First-principles data

r²SCAN run on TiBa5N4F2 (Amm2) finished: 2p orbital population per F atom (occupied states) = 5.7, centroid of the occupied F 2p PDOS (E_VBM = 0) = -6.33 eV
r²SCAN run on Pr3SbO7 (Cmcm) finished: 5d orbital population per Pr atom (occupied states) = 1.2, centroid of the occupied Pr 5d PDOS (E_VBM = 0) = -2.20 eV, 5s orbital population per Sb atom (occupied states) = 0.7, centroid of the occupied Sb 5s PDOS (E_VBM = 0) = -7.82 eV, 5p orbital population per Sb atom (occupied states) = 1.1, centroid of the occupied Sb 5p PDOS (E_VBM = 0) = -4.39 eV
r²SCAN run on ordered NiGa0.25Al0.75 (P4/mmm) finished: 3d orbital population per Ni atom (occupied states) = 9.0, band center ε_3d − EF of occupied Ni states = -2.36 eV, 4s orbital population per Ga atom (occupied states) = 1.1, band center ε_4s − EF of occupied Ga states = -7.92 eV, 4p orbital population per Ga atom (occupied states) = 2.4, band center ε_4p − EF of occupied Ga states = -4.76 eV
r²SCAN+rVV10 run on BaAs2 (Pc) finished: 5p orbital population per Ba atom (occupied states) = 6.0, centroid of the occupied Ba 5p PDOS (E_VBM = 0) = -13.56 eV, 4s orbital population per As atom (occupied states) = 1.7, centroid of the occupied As 4s PDOS (E_VBM = 0) = -10.51 eV, 4p orbital population per As atom (occupied states) = 3.9, centroid of the occupied As 4p PDOS (E_VBM = 0) = -2.64 eV
r²SCAN+rVV10 run on ZnMg2Te3 (Cc) finished: 3d orbital population per Zn atom (occupied states) = 10, centroid of the occupied Zn 3d PDOS (E_VBM = 0) = -6.37 eV, 5s orbital population per Te atom (occupied states) = 1.9, centroid of the occupied Te 5s PDOS (E_VBM = 0) = -10.32 eV, 5p orbital population per Te atom (occupied states) = 5.2, centroid of the occupied Te 5p PDOS (E_VBM = 0) = -1.70 eV
r²SCAN+U+rVV10 run on Mn2TeO3Br2 (P21/m) finished: 5p orbital population per Te atom (occupied states) = 1.9, centroid of the occupied Te 5p PDOS (E_VBM = 0) = -5.01 eV, 4p orbital population per Br atom (occupied states) = 5.6, centroid of the occupied Br 4p PDOS (E_VBM = 0) = -2.22 eV
r²SCAN+rVV10 run on BiYbLi (P63mc) finished: 5d orbital population per Yb atom (occupied states) = 1.7, 4f orbital population per Yb atom (occupied states) = 13.9, band center ε_4f − EF of occupied Yb states = -0.26 eV, 6s orbital population per Bi atom (occupied states) = 1.5, band center ε_6s − EF of occupied Bi states = -11.43 eV, 6p orbital population per Bi atom (occupied states) = 4.0
r²SCAN run on Ni5Ge (Cmme) finished: 3d orbital population per Ni atom (occupied states) = 8.9, band center ε_3d − EF of occupied Ni states = -2.13 eV, 4s orbital population per Ge atom (occupied states) = 1.5, band center ε_4s − EF of occupied Ge states = -10.12 eV, 4p orbital population per Ge atom (occupied states) = 3.2, band center ε_4p − EF of occupied Ge states = -4.97 eV
r²SCAN run on Mg4Sb2O9 (P-1) finished: 5s orbital population per Sb atom (occupied states) = 0.7, centroid of the occupied Sb 5s PDOS (E_VBM = 0) = -7.75 eV, 5p orbital population per Sb atom (occupied states) = 1.1, centroid of the occupied Sb 5p PDOS (E_VBM = 0) = -4.45 eV, 2p orbital population per O atom (occupied states) = 5.2, centroid of the occupied O 2p PDOS (E_VBM = 0) = -2.18 eV
r²SCAN run on TbPt2Sn (P63/mmc) finished: 5d orbital population per Tb atom (occupied states) = 2.1, band center ε_5d − EF of occupied Tb states = -2.91 eV, 5d orbital population per Pt atom (occupied states) = 9.0, band center ε_5d − EF of occupied Pt states = -3.39 eV, 5s orbital population per Sn atom (occupied states) = 1.4, band center ε_5s − EF of occupied Sn states = -8.19 eV
r²SCAN run on PtPdLaSi (P4/nmm) finished: 5d orbital population per La atom (occupied states) = 2.1, band center ε_5d − EF of occupied La states = -3.04 eV, 4f orbital population per La atom (occupied states) = 0.2, band center ε_4f − EF of occupied La states = -2.45 eV, 4d orbital population per Pd atom (occupied states) = 9.2, band center ε_4d − EF of occupied Pd states = -4.09 eV
r²SCAN run on ScEuAs (I4/mmm) finished: 5d orbital population per Eu atom (occupied states) = 1.7, 4f orbital population per Eu atom (occupied states) = 6.8, band center ε_4f − EF of occupied Eu states = -0.43 eV, 3d orbital population per Sc atom (occupied states) = 1.8, band center ε_3d − EF of occupied Sc states = -1.68 eV, 4s orbital population per As atom (occupied states) = 1.5